DFT results

- CH3 adsorbed on Ru(0001) with a precoverage of 2.9 CH2CHCH2 nm⁻², 1.02 nm² cell: rev-vdW-DF2 shortest bond from adsorbate C to surface Ru 2.27 Å, C-H bond length within the adsorbate 1.12 Å
- EtCp adsorbed on Al/Ru-terminated RuAl(110): rev-vdW-DF2 shortest bond from adsorbate C to surface Ru 2.12 Å, shortest bond from adsorbate C to surface Al 2.41 Å, longest C-C bond length within the adsorbate 1.52 Å